Calculated properties

According to evGW0@PBEsol, O8PbSr7 (Fm-3m) has a theoretical E_gap of 4.3 eV.
At the HISS+SOC level, the (100) surface plane of NbSnTa (I4mm) (film 5.3 angstroms in thickness) shows a theoretical E_gap of 0.0 eV.
According to HSE06, Cd2P3Sr2 (C2/m) has a theoretical E_gap of 1.1 eV.
At the HSE06 level, B2Co2Tb (I4/mmm) (remark: not the ground state) shows a theoretical E_gap of 0.0 eV.
According to vdW-DF3-opt1, the (110) surface of Cd2OS (I-42d) (3.9 Å film) has a theoretical E_gap of 1.5 eV.
According to LDA, La4Ru4AlGa (C2) has a theoretical E_gap of 0.0 eV.
At the HSE12s level, the (100) surface plane of Ca2InIr2 (P4/mbm) (film 13.7 angstroms in thickness) shows a theoretical E_gap of 0.0 eV.
At the HSE06 level, N2OZr2 (I4/mmm) (remark: doubtful: two programs disagree under PBEsol) shows a theoretical E_gap of 2.7 eV.
At the r2SCAN+D3(BJ) level, the (100) surface plane of Br6Na3V (C2) (film 6.7 angstroms in thickness) (remark: doubtful: the cells may differ in a second way, such as a distortion that only some of them made, so their differences needn't come from the stated change) shows a theoretical E_gap of 1.0 eV.
At the HISS level, the (10-11) surface of TaW2Mo2 (R-3m) (11.2 Å film) shows a theoretical E_gap of 0.0 eV.
According to HSE06, NTaW (P31m) has a theoretical E_gap of 0.0 eV.
At the r2SCAN level, the (100) surface of YCu2Si2 (I4/mmm) (5.9 Å film) shows a theoretical E_gap of 0.0 eV.
At the HSE06 level, the (101) surface of V3Rh2 (I4/mmm) (8.6 Å film) shows a theoretical E_gap of 0.0 eV.
At the PBEsol level, the (11-20) surface of Ga3Al2P3Sb2 (R3m) (8.1 Å film) shows a theoretical E_gap of 0.8 eV.
At the PBEsol level, the (10-10) surface of LuRe2 (P63/mmc) (4.6 Å film) shows a theoretical E_gap of 0.0 eV.
At the PBEsol+SOC level, CeCoGe3 (I4mm) shows a theoretical E_gap of 0.0 eV. In the lab, it shows a band gap of 0 eV (BaNiSn3 type, a metal, no gap).
According to r2SCAN, the (101) surface plane of As2Ta (I4/mmm) (film 9.5 angstroms in thickness) has a theoretical E_gap of 0.0 eV.
According to r2SCAN, In2NSc6 (Fm-3m) has a theoretical E_gap of 0.0 eV.
According to HSE06, Nb2PdS4 (P-1) has a theoretical E_gap of 0.0 eV.
At the HISS level, the (001) surface plane of NiScTi (Pnma) (film 11.0 angstroms in thickness) shows a theoretical E_gap of 0.0 eV.
According to HSE06, the (010) surface plane of N6Sr (Fddd) (film 11.5 angstroms in thickness) has a theoretical E_gap of 4.8 eV.
At the r2SCAN+D3(BJ)-ATM level, the (100) surface of SnTe5 (P2/m) (16.4 Å film) shows a theoretical E_gap of 0.0 eV.
According to HSE06, ordered Hg0.2Zn0.7Cd0.1S0.4Se0.6 (Cm) has a theoretical E_gap of 1.7 eV.
According to BLYP, AsTaTe (Immm) has a theoretical E_gap of 0.0 eV.
According to HSE06, Cd4ZnSe2S3 (P1) has a theoretical E_gap of 2.0 eV.
At the HSE06 level, the (100) surface plane of Ba2MgSr8 (C2/m) (film 8.3 angstroms in thickness) shows a theoretical E_gap of 0.0 eV.
According to PBEsol, the (110) surface of BaAu2InSn (P4/nmm) (4.9 Å film) has a theoretical E_gap of 0.0 eV.
At the PBEsol+DMFT level, the (110) surface plane of quaternary Heusler CoMnRhSn (F-43m) (film 8.6 angstroms in thickness) shows a theoretical E_gap of 0.0 eV.
According to HSE06, Al5In (P4/mmm) has a theoretical E_gap of 0.0 eV.
According to HISS, the (100) surface plane of BaCrS2 (P4/nmm) (film 9.1 angstroms in thickness) (remark: doubtful) has a theoretical E_gap of 1.5 eV.
According to BLYP, Si3Ti2V (Amm2) has a theoretical E_gap of 0.0 eV.
According to r2SCAN, a thin film exposing the (0001) face of Au3Sb2 (≈8 Å thick, Au → Cu substitution at the outermost Au sites) has a theoretical E_gap of 0.0 eV.